Calculated properties

crystal	space group	measured	functional	result
Pd5YSi	P4/mmm, tetragonal	-	r2SCAN	density 9.44 g/cm³; energy above competing phases -5 meV/atom; cohesive energy 5.02 eV/atom; states at Fermi level 0.14 per eV per atom
CuTiGe	P-62m, hexagonal	-	r2SCAN	density 7.03 g/cm³; energy above competing phases 25 meV/atom; cohesive energy 4.61 eV/atom; states at Fermi level 0.06 per eV per atom
HfCu2I6	P-1, triclinic	-	r2SCAN+rVV10	density 5.69 g/cm³; energy above competing phases 33 meV/atom; cohesive energy 3.25 eV/atom
W2PdN3	P-6m2, hexagonal	-	PBEsol	density 13.11 g/cm³; energy above competing phases 61 meV/atom; states at Fermi level 0.26 per eV per atom
ThAuIn	F-43m	-	r2SCAN	density 11.02 g/cm³; energy above competing phases -73 meV/atom; cohesive energy 4.65 eV/atom
Al4Bi4Ca7O7	C2/c, monoclinic	-	r2SCAN	density 4.51 g/cm³; cohesive energy 4.88 eV/atom
CdHgTeS	R3m, rhombohedral	-	r2SCAN+rVV10	density 6.60 g/cm³; energy above competing phases 85 meV/atom; cohesive energy 2.30 eV/atom; states at Fermi level 0.01 per eV per atom
Pr8RhV4O32As3	I-42m, tetragonal	-	r2SCAN	density 5.06 g/cm³; energy above competing phases 38 meV/atom
Sn2RuZr6	P-62m, hexagonal	-	r2SCAN	density 7.47 g/cm³; energy above competing phases 29 meV/atom; cohesive energy 5.72 eV/atom; states at Fermi level 1.13 per eV per atom
SiO2	C2/m	SiO2 (amorphous, fused quartz glass): density = 2.2 g/cm³ (293 K); SiO2 (phase not stated): cohesive energy = 1864.9 kJ/mol (enthalpy of atomisation at 298 K)	r2SCAN+rVV10	density 2.15 g/cm³; energy above competing phases 29 meV/atom; cohesive energy 6.53 eV/atom
WFeB2	Pmc21	-	r2SCAN	density 11.60 g/cm³; states at Fermi level 0.44 per eV per atom
Pd4LaBaGeSi3	P4/mmm, tetragonal	-	r2SCAN	density 7.11 g/cm³; energy above competing phases 36 meV/atom; cohesive energy 4.84 eV/atom; states at Fermi level 0.49 per eV per atom
Sc2Mo3O12 (scandium molybdate)	C2/c, monoclinic	-	r2SCAN	density 4.62 g/cm³; cohesive energy 6.08 eV/atom
LiLaPd6B	P4/nmm	-	r2SCAN	density 9.38 g/cm³; energy above competing phases -44 meV/atom; cohesive energy 4.66 eV/atom; states at Fermi level 0.18 per eV per atom
ZnY2F8	I-4, tetragonal	-	r2SCAN	density 4.27 g/cm³; energy above competing phases 81 meV/atom; cohesive energy 5.41 eV/atom
Sn2W12Ta18Cs3Sb4	C2/m, monoclinic	-	r2SCAN+rVV10	density 13.09 g/cm³; energy above competing phases 70 meV/atom; cohesive energy 7.09 eV/atom; states at Fermi level 0.63 per eV per atom